| Formula | Symmetry | System | Theory | Remark | ¹³C Fermi contact term a [MHz] | ¹³C anisotropic hyperfine parameter b (A∥ = a + 2b) [MHz] | Integrated spin magnetization in the atom's Voronoi volume [electrons] |
|---|---|---|---|---|---|---|---|
| 3C-SiC | F-43m | O on C's site next to a vacancy of Si, 3C polytype, charge +1, spin 3/2, about C3v symmetry, nucleus: C with 4 Si at 1.88 to 1.89 Å, 2.92 Å from the atom with the most spin, mean of 6 alike | PBEsol on HSE06 geometries | a state with opposed spins is lower; not HSE06's ground state | 4.91 | 1.73 | 0.048 |